Compound & Space group & System & Functional & Result \\
\hline
disodium hexafluorotitanate & P-31m, trigonal & - & WC+SOC & calculated Eg (direct) 4.992 eV \\
AgCu2PTe4 & P1, triclinic & - & HSE06 & calculated Eg 0.00 eV \\
AuTlI4 (gold thallium iodide) & C2/m, monoclinic & at 1 gigapascals & r2SCAN & lowest photon energy hν with α ≥ 10 μm⁻¹ 1.235 eV; optical reflectivity at a wavelength of 589 nm 26.04 %; n at 589 nm 1.991; k (589 nm) 1.350; n at 193 nm 1.455; k (193 nm) 1.486 \\
intermetallic TaMnNi5Rh & Pmmm, orthorhombic & - & SCAN & mean atomic volume 11.9 Å3/atom \\
CaMnRuGe2 (calcium manganese ruthenium germanide) & I-4m2, tetragonal & parallel spins & PBEsol & a-axis lattice constant 4.011 Å; c lattice constant 10.73 Å; D_calc 6.568 g cm⁻³; mean NN distance 2.571 Å \\
Cd3ZnSe4 & C2/m & - & PBEsol & ΔHf -0.44 eV atom⁻¹ \\
IrNi2Si4 (iridium nickel silicide) & R-3m, rhombohedral & - & MACE-MPA-0 (machine-learned potential) & wavenumber of the lowest-lying optical phonon at the Brillouin zone centre (negative if imaginary) 81.45 cm-1 \\
CsFeF6 & R-3m & - & rSCAN & harmonic average of the effective mass of holes over crystal directions 5.095 mₑ; largest local spin magnetic moment μ_spin 2.462 Bohr magnetons \\